## cubic Zr6AlSn (space group Pm-3), neutral Zr vacancy defect (VZr), cell size N_atoms = 32
PBEsol results
average DOS within approximately ±0.4 eV of the Fermi level: 1.177 states/eV per atom